Computed values

Crystal & Space group & System & Theory & Result \\
\hline
SrTiIr (100) surface & #129 & slab thickness = 8.6 Å & PBEsol & WF 3.1 eV \\
LuYO4 & - & (010) film, about 7 Å thick (on the ordered crystal's own axes), with Sc for the outermost Lu & HSE12 & conduction band minimum below the vacuum level 1.1 eV \\